Relaxed structures from a DFT study of Be on Al's site at the threading screw (c-type) dislocation in AlN (P63mc)

They can include metastable forms and reference structures, such as a clean host or a free molecule. Learned potentials proposed many of the starting structures, and made any amorphous part.

The defect in the dipole's cell (Al335BeN336, net moment 1 μB), relaxed in r2SCAN:
672
Lattice="17.0646 -18.8737 2.4891 20.2065 18.8737 -2.4891 0 0 9.9566" pbc="T T T"
N 26.643 11.682 -1.408
N 17.38 11.674 -1.337
N 15.859 14.32 -1.341
N 20.457 11.696 -1.201
N 23.551 11.694 -1.227
N 18.912 14.407 -1.088
Al 14.233 9.888 -1.038
N 22.006 14.404 -1.035
Al 26.671 9.88 -0.865
Al 15.804 7.224 -0.832
Al 17.353 9.887 -0.771
Al 15.799 12.54 -0.839
N 20.46 17.108 -0.763
Al 18.903 7.193 -0.651
Al 25.12 7.187 -0.742
Al 20.452 9.891 -0.652
Al 23.561 9.888 -0.685
Al 25.117 12.578 -0.665
Al 17.352 4.506 -0.562
Al 22.011 7.191 -0.621
Al 18.897 12.588 -0.617
Al 22.005 12.585 -0.565
Al 20.459 4.498 -0.471
Al 23.579 4.49 -0.525
Al 17.344 15.269 -0.494
Al 20.451 15.276 -0.368
Al 18.909 1.81 -0.238
Al 22.026 1.806 -0.233
N 34.393 1.834 -0.206
N 4.913 4.508 -0.1
Al 1.805 0.887 0.114
Al 4.898 0.884 0.103
N 31.212 1.855 0.07
N 7.979 4.613 0.097
Al 14.122 -0.921 0.197
Al 26.607 -0.919 0.227
Al 35.969 0.888 0.179
N 9.336 2.073 0.176
Al 7.94 0.928 0.257
Al 32.801 0.923 0.31
N 32.842 4.519 0.254
N 9.596 7.202 0.394
Al 15.771 -3.578 0.494
Al 25.085 -3.593 0.497
Al 6.453 3.596 0.487
N 11.152 9.881 0.524
N 11.067 -4.499 0.607
N 29.815 -4.505 0.621
N 11.16 4.502 0.584
Al 29.788 -1.485 0.714
Al 11.067 1.5 0.674
N 29.723 4.494 0.711
N 12.711 7.202 0.75
Al 12.667 -3.526 0.828
Al 7.978 6.347 0.805
Al 26.606 -6.339 0.866
Al 28.103 -3.762 0.866
Al 31.323 3.524 0.95
Al 9.449 3.771 0.882
N 28.192 7.187 0.892
N 14.258 9.899 0.863
N 12.876 1.962 1.036
N 26.634 9.875 1.035
N 7.977 -4.486 1.066
N 31.565 -1.961 1.106
N 26.633 4.473 1.127
N 14.285 4.554 1.09
N 15.819 7.213 1.069
N 17.36 9.91 1.129
N 15.798 12.613 1.057
Al 11.131 -6.283 1.187
Al 29.745 -6.304 1.235
N 9.562 -1.736 1.231
Al 11.119 6.303 1.16
N 25.089 7.183 1.155
N 20.449 9.903 1.249
N 23.542 9.896 1.216
N 25.088 12.596 1.237
Al 9.573 -8.989 1.331
N 28.227 1.697 1.275
N 17.35 4.476 1.338
Al 29.783 6.277 1.301
N 18.903 7.189 1.25
N 21.997 7.187 1.281
Al 12.673 8.997 1.303
N 18.897 12.622 1.283
N 21.994 12.605 1.336
N 4.9 -4.476 1.358
N 20.447 4.476 1.431
N 23.549 4.475 1.379
N 17.329 15.331 1.399
Al 9.564 -3.617 1.52
N 6.428 -1.775 1.539
Al 28.222 8.979 1.477
Al 14.218 11.691 1.451
N 20.437 15.305 1.531
Al 8.015 -6.3 1.561
Al 31.348 -3.691 1.596
N 15.774 1.75 1.574
N 25.08 1.772 1.557
Al 28.221 3.591 1.577
Al 12.707 3.683 1.554
Al 14.239 6.346 1.567
Al 26.668 6.288 1.643
Al 15.788 9.011 1.611
N 3.352 -1.769 1.687
N 34.444 -1.756 1.674
N 18.885 1.77 1.663
N 21.991 1.772 1.669
Al 25.105 8.981 1.724
Al 17.328 11.704 1.744
Al 26.65 11.651 1.675
Al 15.734 14.412 1.718
Al 17.337 6.3 1.807
Al 18.89 8.997 1.797
Al 21.998 8.994 1.837
Al 6.466 -3.609 1.927
Al 15.776 3.609 1.909
Al 20.446 6.297 1.909
Al 23.556 6.294 1.861
Al 20.436 11.698 1.877
Al 23.549 11.685 1.85
N 17.305 -0.929 1.986
N 20.426 -0.922 1.97
N 23.527 -0.93 1.992
N 1.797 0.925 2.015
N 4.9 0.931 2.009
Al 25.114 3.606 1.957
Al 18.856 14.404 1.997
Al 21.99 14.382 2.043
Al 3.355 -3.6 2.091
N 14.097 -0.975 2.117
N 26.563 -0.945 2.1
N 7.946 0.942 2.122
N 35.949 0.925 2.077
Al 18.887 3.603 2.069
Al 21.999 3.602 2.083
Al 7.879 -0.884 2.234
Al 10.664 -0.71 2.213
Al 14.141 0.947 2.183
Al 26.548 0.886 2.233
N 32.763 0.956 2.231
N 18.868 -14.373 2.349
N 18.873 -3.61 2.254
N 21.986 -3.612 2.264
Al 32.828 -0.956 2.278
Al 29.371 0.716 2.269
Al 17.32 0.912 2.33
Al 23.533 0.91 2.341
Al 20.424 17.07 2.303
N 20.429 -6.294 2.434
N 15.753 -3.617 2.389
N 25.094 -3.624 2.402
Al 1.801 -0.909 2.401
Al 4.892 -0.911 2.351
Al 35.965 -0.915 2.429
Al 20.434 0.912 2.359
N 10.978 1.006 2.44
N 6.471 3.622 2.393
N 15.747 -14.368 2.452
N 17.315 -11.685 2.528
N 20.425 -11.678 2.491
N 18.873 -8.988 2.523
N 21.979 -8.978 2.549
N 17.319 -6.297 2.493
N 23.542 -6.304 2.522
N 29.636 -1.035 2.527
N 23.521 -11.648 2.603
N 15.767 -8.998 2.642
N 14.203 -11.671 2.713
N 25.097 -8.999 2.723
N 14.208 -6.337 2.697
N 12.637 -3.679 2.733
N 28.165 -3.718 2.728
Al 15.743 -1.766 2.726
Al 18.87 -1.779 2.658
Al 21.974 -1.781 2.666
Al 3.35 1.783 2.692
N 9.553 3.699 2.742
N 8.023 6.326 2.705
N 26.64 -6.335 2.764
Al 25.043 -1.788 2.77
Al 6.433 1.786 2.784
Al 34.388 1.753 2.845
Al 17.319 -15.291 2.901
Al 20.421 -15.294 2.869
N 12.642 -8.99 2.899
Al 20.428 -4.477 2.905
Al 28.061 -1.863 2.929
N 31.294 3.652 2.857
Al 18.876 -12.595 3.045
N 11.078 -11.678 3.015
Al 17.328 -4.477 2.965
Al 23.526 -4.486 2.982
Al 4.906 4.486 2.976
Al 14.219 -15.291 3.088
Al 21.969 -12.586 3.084
Al 20.426 -9.886 3.11
Al 18.881 -7.183 3.071
Al 21.974 -7.177 3.091
N 11.083 -6.301 3.089
N 29.767 -6.3 3.129
Al 9.491 1.854 3.05
N 11.16 6.279 3.061
Al 15.775 -12.593 3.155
Al 17.333 -9.897 3.153
Al 23.512 -9.872 3.218
N 9.534 -8.989 3.23
Al 15.79 -7.202 3.199
Al 14.242 -4.536 3.179
Al 7.975 4.524 3.229
N 29.739 6.29 3.203
N 12.712 8.973 3.204
Al 14.231 -9.887 3.34
Al 25.065 -7.203 3.263
Al 26.595 -4.53 3.25
Al 12.724 -1.956 3.317
Al 32.893 4.528 3.287
N 14.263 11.678 3.349
Al 12.674 -12.58 3.405
N 9.421 -3.723 3.39
N 28.192 8.986 3.378
Al 26.631 -9.882 3.462
Al 12.678 -7.2 3.486
N 7.954 -6.329 3.462
N 31.261 -3.553 3.468
Al 31.41 1.927 3.458
N 12.674 3.528 3.452
N 28.081 3.699 3.453
N 14.254 6.276 3.462
N 26.613 6.321 3.545
Al 9.565 7.191 3.466
N 15.811 8.983 3.509
Al 11.122 -9.895 3.638
Al 28.179 -7.2 3.558
N 25.08 8.993 3.625
Al 11.121 9.881 3.608
N 17.349 11.711 3.639
N 26.632 11.67 3.576
N 15.775 14.453 3.596
Al 11.099 -4.512 3.674
Al 29.683 -4.521 3.713
Al 11.076 4.499 3.682
N 17.352 6.274 3.706
N 18.9 8.99 3.696
N 21.992 8.992 3.738
Al 9.565 -7.208 3.847
N 6.423 -3.576 3.837
N 10.96 -1.37 3.805
N 15.791 3.566 3.8
Al 29.754 4.494 3.768
N 20.445 6.28 3.809
N 23.536 6.28 3.763
Al 12.666 7.192 3.839
N 20.439 11.712 3.779
N 23.542 11.703 3.752
N 29.625 1.329 3.896
N 25.077 3.573 3.868
Al 14.229 9.89 3.941
N 18.861 14.447 3.901
N 21.994 14.412 3.945
N 3.331 -3.572 3.991
N 18.89 3.576 3.967
N 21.986 3.575 3.983
Al 28.22 7.197 3.962
Al 30.967 -1.744 4.123
N 7.898 -0.867 4.081
N 14.133 0.868 4.098
N 26.545 0.851 4.095
Al 14.203 4.491 4.144
Al 15.78 7.197 4.145
Al 26.661 9.875 4.117
Al 15.768 12.625 4.107
Al 7.963 -4.594 4.182
Al 9.283 -2.054 4.214
N 32.694 -0.91 4.202
N 17.314 0.879 4.223
N 23.518 0.877 4.242
Al 26.621 4.579 4.24
Al 25.095 7.214 4.238
Al 17.333 9.905 4.2
N 20.46 17.115 4.202
N 1.78 -0.879 4.3
N 4.873 -0.877 4.251
N 35.917 -0.884 4.323
N 20.429 0.882 4.258
Al 12.469 1.768 4.253
Al 27.946 2.027 4.265
Al 18.886 7.198 4.324
Al 20.439 9.902 4.325
Al 23.55 9.898 4.294
Al 25.113 12.582 4.313
Al 4.894 -4.502 4.437
Al 17.319 4.498 4.413
Al 21.995 7.199 4.358
Al 18.874 12.615 4.357
Al 21.996 12.592 4.414
Al 20.436 4.502 4.506
Al 23.544 4.503 4.457
Al 17.282 15.36 4.49
N 15.808 -1.823 4.621
N 18.894 -1.809 4.557
N 21.999 -1.811 4.568
N 3.371 1.809 4.593
Al 15.713 1.805 4.594
Al 20.437 15.286 4.605
Al 6.426 -1.808 4.677
N 25.101 -1.817 4.672
Al 34.289 -1.776 4.743
N 6.511 1.809 4.685
Al 18.867 1.81 4.733
Al 25.067 1.809 4.686
N 34.402 1.782 4.746
N 17.312 -15.262 4.8
N 20.425 -15.262 4.77
N 20.443 -4.498 4.806
N 28.068 -2.016 4.79
Al 3.337 -1.807 4.77
Al 21.98 1.811 4.751
N 18.876 -12.578 4.946
N 17.333 -4.506 4.865
N 23.562 -4.504 4.885
N 9.691 1.858 4.907
N 4.935 4.499 4.878
N 14.196 -15.269 4.986
N 21.985 -12.57 4.986
N 20.435 -9.883 5.011
N 18.884 -7.194 4.971
N 21.995 -7.187 4.992
N 15.76 -12.579 5.056
N 17.328 -9.897 5.053
N 23.542 -9.876 5.117
N 15.788 -7.227 5.098
N 14.267 -4.614 5.076
N 26.675 -4.532 5.147
N 12.914 -2.073 5.15
Al 17.351 -0.88 5.059
Al 20.442 -0.881 5.05
Al 23.537 -0.878 5.085
Al 1.811 0.885 5.091
Al 4.929 0.881 5.092
Al 35.977 0.878 5.148
N 8.055 4.516 5.119
Al 17.308 -17.093 5.21
N 14.21 -9.879 5.238
N 25.106 -7.207 5.16
Al 14.309 -0.926 5.224
Al 26.651 -0.887 5.17
Al 8.123 0.923 5.186
N 32.902 4.603 5.181
N 12.651 -12.544 5.296
Al 18.891 -3.577 5.333
Al 21.993 -3.58 5.342
N 31.558 2.024 5.302
Al 18.872 -14.395 5.426
N 26.665 -9.893 5.362
N 12.649 -7.206 5.389
Al 32.926 0.806 5.406
N 9.611 7.195 5.364
Al 15.771 -14.399 5.533
N 11.091 -9.891 5.539
N 28.226 -7.22 5.457
Al 20.436 -6.276 5.513
Al 15.794 -3.594 5.456
Al 25.096 -3.587 5.491
Al 6.476 3.58 5.481
N 11.159 9.885 5.508
Al 17.331 -11.698 5.606
Al 20.425 -11.687 5.569
Al 18.883 -8.986 5.601
Al 21.977 -8.976 5.63
Al 17.342 -6.285 5.568
Al 23.537 -6.281 5.604
N 29.762 -4.559 5.598
N 11.088 -4.502 5.573
N 11.179 4.501 5.576
Al 23.513 -11.67 5.691
Al 15.796 -9.002 5.722
N 9.537 -7.201 5.748
Al 11.185 -1.497 5.654
N 29.737 4.489 5.671
N 12.707 7.191 5.736
Al 14.235 -11.676 5.785
Al 25.08 -8.99 5.803
Al 14.268 -6.347 5.79
Al 26.638 -6.305 5.84
Al 29.814 1.484 5.771
Al 9.579 3.53 5.804
Al 8.018 6.295 5.776
N 14.263 9.884 5.84
Al 12.8 -3.769 5.862
Al 28.202 -3.583 5.861
N 28.191 7.202 5.863
Al 12.678 -8.996 5.976
N 9.374 -1.959 6.026
N 30.661 -1.784 5.958
Al 31.447 3.745 5.975
N 14.272 4.487 6.027
N 15.814 7.191 6.041
N 26.645 9.898 6.017
N 15.841 12.564 6.01
Al 11.125 -11.684 6.101
N 7.963 -4.551 6.086
N 28.008 1.952 6.079
N 26.617 4.547 6.145
N 25.083 7.208 6.139
N 17.367 9.887 6.1
Al 11.129 -6.301 6.153
Al 29.729 -6.305 6.229
N 12.687 1.739 6.193
Al 11.117 6.285 6.15
N 18.906 7.183 6.226
N 20.454 9.899 6.226
N 23.545 9.905 6.195
N 25.103 12.607 6.213
Al 9.574 -8.994 6.307
N 4.894 -4.468 6.337
N 17.35 4.478 6.316
Al 29.782 6.294 6.266
N 21.999 7.187 6.259
Al 12.678 8.988 6.281
N 18.913 12.609 6.259
N 22.005 12.607 6.314
N 20.452 4.475 6.408
N 23.549 4.473 6.357
Al 14.244 11.673 6.417
N 17.381 15.324 6.393
Al 9.542 -3.678 6.545
Al 31.206 -3.541 6.458
N 15.822 1.777 6.499
Al 12.684 3.62 6.483
Al 14.234 6.302 6.521
Al 28.23 8.993 6.456
N 20.469 15.309 6.505
Al 8.009 -6.341 6.563
N 6.475 -1.746 6.572
N 25.12 1.745 6.583
N 18.903 1.772 6.635
Al 28.194 3.674 6.617
Al 26.661 6.336 6.645
Al 15.79 8.992 6.584
N 3.362 -1.764 6.671
N 34.356 -1.646 6.669
N 22.009 1.767 6.653
Al 25.11 9.002 6.706
Al 17.356 11.668 6.717
Al 26.675 11.685 6.653
Al 15.842 14.301 6.709
Al 17.339 6.298 6.785
Al 23.559 6.295 6.84
Al 18.898 8.987 6.774
Al 22.004 8.993 6.814
Al 23.563 11.692 6.828
Al 6.47 -3.604 6.906
Al 15.782 3.612 6.886
Al 25.121 3.603 6.937
Al 20.45 6.294 6.887
Al 20.452 11.69 6.853
N 17.352 -0.928 6.964
N 20.459 -0.923 6.951
N 23.586 -0.932 6.981
N 1.816 0.929 6.992
N 4.94 0.932 6.987
Al 18.894 3.604 7.044
Al 18.907 14.382 6.967
Al 22.016 14.382 7.02
N 17.314 -17.065 7.109
Al 3.354 -3.596 7.072
N 26.814 -0.96 7.084
N 14.307 -0.939 7.088
N 35.979 0.949 7.054
N 8.149 0.977 7.107
Al 22.006 3.6 7.065
N 18.891 -3.61 7.234
N 22.007 -3.612 7.242
Al 8.109 -0.945 7.176
Al 11.576 0.725 7.177
Al 14.367 0.889 7.196
Al 26.754 0.944 7.201
N 18.876 -14.377 7.327
Al 4.928 -0.908 7.332
Al 30.514 -0.597 7.298
Al 17.359 0.913 7.305
Al 20.455 0.911 7.339
Al 23.571 0.909 7.33
N 32.911 0.887 7.271
Al 20.493 17.071 7.291
N 15.758 -14.376 7.431
N 20.439 -6.297 7.413
N 15.778 -3.619 7.361
N 25.132 -3.615 7.385
N 11.28 -0.992 7.41
Al 1.814 -0.905 7.378
Al 35.992 -0.896 7.384
N 6.492 3.618 7.377
N 17.322 -11.686 7.506
N 20.435 -11.683 7.47
N 18.88 -8.991 7.502
N 21.991 -8.985 7.53
N 17.329 -6.3 7.469
N 23.556 -6.298 7.504
N 23.546 -11.676 7.588
N 15.776 -8.991 7.621
Al 18.902 -1.78 7.64
Al 22.013 -1.782 7.645
Be 33.404 -0.607 7.643
N 29.889 1.061 7.576
N 14.222 -11.647 7.684
N 25.107 -8.999 7.7
N 14.225 -6.324 7.69
N 26.669 -6.326 7.731
N 12.696 -3.694 7.721
Al 15.817 -1.783 7.747
Al 25.164 -1.767 7.716
Al 3.374 1.783 7.666
Al 6.503 1.769 7.718
N 9.609 3.681 7.709
N 8.037 6.336 7.668
Al 20.433 -15.296 7.847
N 28.262 -3.653 7.757
N 31.351 3.714 7.838
Al 17.327 -15.297 7.88
N 12.647 -8.981 7.876
Al 17.344 -4.483 7.94
Al 20.444 -4.478 7.884
Al 34.447 1.806 7.853
Al 14.22 -15.301 8.034
Al 18.882 -12.598 8.024
N 11.091 -11.667 8.003
Al 18.889 -7.185 8.049
Al 23.552 -4.475 7.963
Al 12.758 -1.848 8.021
Al 4.917 4.479 7.957
Al 15.781 -12.593 8.129
Al 21.981 -12.595 8.066
Al 17.338 -9.896 8.133
Al 20.433 -9.89 8.089
Al 21.986 -7.179 8.069
N 11.089 -6.276 8.054
N 29.791 -6.294 8.133
N 11.164 6.3 8.052
Al 23.528 -9.886 8.194
N 9.539 -8.971 8.208
Al 15.802 -7.198 8.186
Al 25.085 -7.196 8.232
Al 14.272 -4.52 8.206
Al 26.648 -4.517 8.194
Al 31.407 1.885 8.174
Al 8.003 4.537 8.157
N 29.743 6.282 8.167
N 12.715 8.985 8.181
Al 14.241 -9.872 8.319
Al 28.299 -1.899 8.283
Al 9.52 1.958 8.298
Al 32.925 4.535 8.319
N 14.276 11.67 8.318
Al 12.71 -12.535 8.389
Al 26.637 -9.888 8.439
N 31.472 -3.659 8.362
N 9.575 -3.522 8.443
N 12.826 3.725 8.354
N 14.294 6.33 8.422
Al 9.567 7.197 8.448
N 28.196 8.978 8.356
Al 12.683 -7.189 8.46
Al 28.195 -7.19 8.544
N 7.996 -6.272 8.458
N 28.235 3.525 8.513
N 26.653 6.271 8.541
N 15.825 8.996 8.485
Al 11.126 -9.881 8.619
Al 11.147 4.512 8.641
N 25.096 8.98 8.605
Al 11.123 9.884 8.583
Al 11.173 -4.494 8.67
Al 29.818 -4.495 8.681
N 17.367 6.28 8.688
N 23.553 6.269 8.739
N 18.915 8.978 8.676
N 22.003 8.983 8.716
Al 9.584 -7.188 8.838
N 6.458 -3.562 8.797
N 30.044 -1.325 8.834
N 11.285 1.378 8.777
N 15.824 3.579 8.796
N 25.113 3.559 8.828
Al 29.824 4.5 8.772
N 20.459 6.274 8.788
Al 12.682 7.207 8.806
N 18.914 3.575 8.944
N 3.359 -3.57 8.97
N 14.347 0.871 9.043
N 22.011 3.572 8.963
Al 28.235 7.188 8.951
Al 8.047 -4.487 9.139
N 8.118 -0.864 9.091
N 26.777 0.858 9.114
Al 14.284 4.596 9.143
Al 31.721 -2.014 9.235
N 4.939 -0.874 9.225
N 33.08 -0.792 9.206
N 17.373 0.879 9.204
N 20.465 0.881 9.237
N 23.586 0.877 9.223
Al 28.487 1.73 9.239
Al 12.963 2.057 9.18
Al 26.701 4.478 9.2
Al 9.778 -1.767 9.252
N 1.831 -0.875 9.276
N 36.037 -0.861 9.285
Al 4.93 -4.492 9.411
N 18.874 -1.807 9.541
N 21.992 -1.81 9.543
Al 6.537 -1.802 9.591
N 15.734 -1.807 9.648
N 25.097 -1.823 9.611
N 3.353 1.813 9.565
N 6.439 1.825 9.614
Al 15.821 1.811 9.634
Al 25.189 1.798 9.609
N 20.436 -15.261 9.746
Al 3.388 -1.805 9.741
Al 34.507 -1.802 9.745
N 17.323 -15.256 9.78
N 17.311 -4.496 9.843
N 20.433 -4.496 9.784
N 14.206 -15.246 9.939
N 18.878 -12.574 9.924
N 23.549 -4.505 9.862
N 12.553 -1.856 9.879
N 15.764 -12.568 10.03
N 21.989 -12.575 9.965
N 17.322 -9.885 10.033
N 20.432 -9.883 9.989
N 18.875 -7.189 9.95
N 21.987 -7.188 9.968
Al 17.317 -0.878 10.047
Al 20.436 -0.883 10.026
Al 23.542 -0.885 10.043
N 23.537 -9.88 10.091
N 15.765 -7.195 10.083
N 25.091 -7.224 10.132
N 26.62 -4.602 10.084
N 14.19 -4.514 10.097
N 28.05 -2.031 10.142
Al 17.332 -17.084 10.194
N 14.209 -9.87 10.218
N 12.668 -12.541 10.289
N 26.666 -9.888 10.34
Al 18.878 -3.575 10.311
Al 21.984 -3.578 10.319
Al 18.881 -14.391 10.405
N 12.635 -7.194 10.358
N 28.225 -7.205 10.444
Al 15.78 -14.386 10.504
Al 20.428 -11.687 10.547
N 11.091 -9.885 10.516
Al 20.429 -6.275 10.49
Al 17.333 -11.689 10.584
Al 18.88 -8.982 10.579
Al 21.974 -8.976 10.605
Al 17.331 -6.276 10.55
Al 23.53 -6.285 10.577
Al 23.517 -11.673 10.66
Al 15.787 -8.983 10.701
N 9.54 -7.193 10.735
Al 14.244 -11.666 10.772
Al 25.072 -8.999 10.779
Al 14.228 -6.292 10.762
Al 12.677 -8.983 10.954
Al 11.128 -11.68 11.073
N 17.309 -17.056 12.094
